Calculated properties

crystal & symmetry & case & method & result \\
\hline
Nb2W5 & R-3m & (0001) surface, 19.3 Å film & MGGAC & work function 4.32 eV \\
tetragonal Hf4RuRh3 & #139 & - & HSE06 hybrid DFT & density of states within about 0.2 eV of the Fermi level 0.552 states/eV per atom \\